First-principles data

| Formula | Symmetry | Case | Functional | Remark | Surface energy [J m-2] |
|---|---|---|---|---|---|
| TaRu5 | P-62m, no. 189 | (10-10)-oriented surface, d_slab = 4.1 Å | DFT-r2SCAN | - | 3.01 |
| D0a NbNi3 | - | (001)-oriented surface, d_slab = 4.5 Å | SevenNet-l3i5 (machine-learned potential) | - | 1.44 |
| InSb (indium antimonide) | P42/mnm, no. 136 | (101)-oriented surface, d_slab = 12.0 Å | SCAN | doubtful: it includes the strain energy of another functional's geometry | 0.40 |
| Ba3Ga2Ge2 | Immm | (010) surface, 10.0 Å film | HSEsol | doubtful: it includes the strain energy of another functional's geometry | 0.82 |
| YCuAs2 | I4/mmm, no. 139 | (100)-oriented surface, d_slab = 3.9 Å | GAM | doubtful: it includes the strain energy of another functional's geometry | 0.71 |
| Hf2AlN | R-3m | (11-20) surface, 7.9 Å film | DFT-PBEsol | - | 2.16 |
| Ru2CoNi2Al5 | P4/mmm, no. 123 | (110)-oriented surface, d_slab = 4.2 Å | PBEsol+SOC | doubtful: it includes the strain energy of another functional's geometry | 2.32 |
| Ti2Si | P-62m, no. 189 | (10-10)-oriented surface, d_slab = 5.9 Å | DFT-r2SCAN | - | 2.52 |
| La2RhSn4 | Amm2, no. 38 | (010)-oriented surface, d_slab = 11.5 Å | DFT-r2SCAN | doubtful: the cell's symmetry or starting geometry may have kept it from a lower structure | 1.11 |
| Mg3YZn3 | P63/m, no. 176 | (0001)-oriented surface, d_slab = 11.4 Å | optB86b-vdW | doubtful: it includes the strain energy of another functional's geometry | 1.10 |
| Fe4CoPd2Ni | P4mm, no. 99 | (110)-oriented surface, d_slab = 5.6 Å | DFT-r2SCAN | doubtful: it includes the strain energy of another functional's geometry | 2.09 |
| Au4Ag3Sn2 | C2/m, no. 12 | (100)-oriented surface, d_slab = 8.7 Å | DFT (LDA) | doubtful: it includes the strain energy of another functional's geometry | 1.13 |